At the LAK on r2SCAN geometries level, I-doped InGaZnO₄ (R3m, 6.25% of O sites substituted, 3.1×10²¹ cm⁻³) (layered host with Ga and Zn in separate planes, neutral periodic dopants, site surrounded by 1 Ga and 3 Zn, undoped r2SCAN lattice kept, no SOC) (remark: not checked against measurements; the structure may be peculiar to so small a cell; its carriers are neither clearly free nor bound; the conduction band edge is ill-defined) shows a shift of the lowest split CBM level upon doping of -0.231 eV, a spectral weight of the lowest sublevel of the split CBM of 78 %, a ΔE of the second-lowest split CBM level (doped minus undoped) of 2.184 eV and a Bloch spectral weight of the next-to-lowest level of the split CB edge of 10 %.
According to LAK on r2SCAN geometries, ZnO (P63mc) with P on 2.78% of the Zn sites (1.2×10²¹ cm⁻³) (periodic array of neutral dopants, at the undoped r2SCAN lattice, site symmetry m, no spin-orbit coupling) (remark: not checked against measurements; another form is close in energy, and other methods may prefer it) has a shift of the lowest split CBM level upon doping of -1.165 eV, a spectral weight of the lowest sublevel of the split CBM of 16 %, a ΔE of the second-lowest split CBM level (doped minus undoped) of 0.254 eV and a Bloch spectral weight of the next-to-lowest level of the split CB edge of 76 %.
According to LAK on r2SCAN geometries, Ga-site-doped GaSb (F-43m) with 2.7×10²⁰ Si atoms per cm³ (1.56% of that sublattice) (periodic impurity array (q = 0), undoped r2SCAN+rVV10 latt. params., w/o SOC) (remark: not checked against measurements) has a shift of the lowest split CBM level upon doping of -0.116 eV, a spectral weight of the lowest sublevel of the split CBM of 61 %, a ΔE of the second-lowest split CBM level (doped minus undoped) of 0.050 eV and a Bloch spectral weight of the next-to-lowest level of the split CB edge of 35 %.
According to r2SCAN on r2SCAN+rVV10 geometries, F-doped 2H-MoSe₂ (P63/mmc, 6.25% of Se sites substituted, 2.0×10²¹ cm⁻³) (bulk layered host, neutral dopants in periodic supercell geometry, lattice held at undoped r2SCAN+rVV10 values, site sym. m, w/o SOC) (remark: not checked against measurements; another form is close in energy, and other methods may prefer it) has an energy shift upon doping of the lowest majority-spin level of the split conduction band minimum of -0.900 eV, a percentage spectral weight in the lowest-lying majority-spin level of the split conduction band bottom of 7 %, a doping-induced shift of the second-lowest majority-spin CBM sublevel of -0.097 eV, a spectral weight of level 2 (second-lowest in energy) of the split conduction band edge, majority spin of 35 %, a change on doping of the energy of the third-lowest level split off the conduction band edge, majority-spin channel of -0.001 eV and a spectral weight of the third-lowest level into which the conduction band edge splits, majority spin of 11 %.
According to HSE06 on r2SCAN geometries, AlN (P63mc) with Te on 2.78% of the N sites (1.3×10²¹ cm⁻³) (periodic array of neutral dopants, at the undoped r2SCAN lattice, site symmetry m, no spin-orbit coupling) (remark: not checked against measurements) has an energy shift upon doping of the lowest majority-spin level of the split conduction band minimum of -1.764 eV, a percentage spectral weight in the lowest-lying majority-spin level of the split conduction band bottom of 13 %, a doping-induced shift of the second-lowest majority-spin CBM sublevel of -0.011 eV, a spectral weight of level 2 (second-lowest in energy) of the split conduction band edge, majority spin of 66 %, a change on doping of the energy of the third-lowest level split off the conduction band edge, majority-spin channel of 0.839 eV and a spectral weight of the third-lowest level into which the conduction band edge splits, majority spin of 7 %.
At the HSE06 on r2SCAN geometries level, 4H-SiC (P63mc) doped with cadmium to 1.3×10²¹ cm⁻³ (2.78% of the carbon sites) (uncharged dopants in a regular array, each on a hexagonal site next to 4 silicon atoms, r2SCAN lattice as before doping, 3m symmetry at the dopant, SOC ignored) (remark: not checked against measurements; another form is close in energy, and other methods may prefer it) shows a shift upon doping of the lowest component of the split minority-spin CBM of -1.459 eV, a spectral weight (SW) of the lowest-energy minority-spin level arising from CBM splitting of 11 %, an energy of the second-lowest minority-spin CBM-derived level relative to the undoped CBM of 0.080 eV, a minority-spin spectral weight of the second-lowest level of the split conduction band edge of 64 %, a doping-induced energy shift of the 3rd-lowest sublevel of the split conduction band edge, minority spin of 0.235 eV and a SW of the third-lowest conduction-band-edge sublevel, minority spin of 19 %.
According to TASK on r2SCAN geometries, Se-substituted GaAlAs₂ (P-4m2, 3.12% of As atoms replaced, dopant density 6.8×10²⁰ cm⁻³) (ordered alloy, neutral dopants in a periodic supercell, undoped r2SCAN lattice parameters, without SOC) (remark: not checked against measurements) has a shift of the lowest split CBM level upon doping of -0.142 eV, a spectral weight of the lowest sublevel of the split CBM of 43 %, a ΔE of the second-lowest split CBM level (doped minus undoped) of -0.053 eV and a Bloch spectral weight of the next-to-lowest level of the split CB edge of 49 %.
At the LAK on r2SCAN geometries level, Sb-site-doped GaSb (F-43m) with 5.5×10²⁰ Se atoms per cm³ (3.12% of that sublattice) (periodic impurity array (q = 0), undoped r2SCAN+rVV10 latt. params., w/o SOC) (remark: not checked against measurements) shows a shift of the lowest split CBM level upon doping of -0.357 eV, a spectral weight of the lowest sublevel of the split CBM of 46 %, a ΔE of the second-lowest split CBM level (doped minus undoped) of 0.044 eV and a Bloch spectral weight of the next-to-lowest level of the split CB edge of 49 %.